First-principles data

compound & case & theory & remark & energy of the initial state relative to the neutral dangling bond alone and HF in the gas [eV] & energy of the transition state relative to the neutral dangling bond alone and HF in the gas [eV] & energy of the final state relative to the neutral dangling bond alone and HF in the gas [eV] & reaction energy from separated reactants to separated products [eV] \\
\hline
Si(110)/SiO2 system & Si dangling bond (backed by three Si, a centre of the Pb family) near the interface, 0.9 Å into the Si from interface 1, total charge 0, reaction: Si• + HF → Si-F + H & r²SCAN & one path at one site in one model; the released atom ends up bonded, not free; not checked against measurements & -0.07 & 0.97 & -0.26 & 0.25 \\